At the rSCAN level, Ir2Au2Ga3Al3 in Pm (+1.6% uniaxial strain along [001]) shows a theoretical energy gap of 0.00 eV. At the B3LYP level, Al3GaSb4 in P-43m shows a theoretical energy gap of 1.51 eV. When unstrained NaI (rock salt, Fm-3m) is measured, the band gap is 5.9 eV (mostly low-temperature values). According to GW (G₀W₀@PBE), NaCl-type NaI (+1% biaxial strain in the (111) plane) has a theoretical energy gap of 5.56 eV. In the lab, unstrained AlAs (phase not stated) shows a band gap of 2.23 eV (4 K, indirect). According to HSE06@PBE, wurtzite AlAs (+1.5% shear strain between [0001] and [11-20]) (remark: doubtful: the k-points may have missed a band edge, or a crossing of bands) has a theoretical energy gap of 2.39 eV.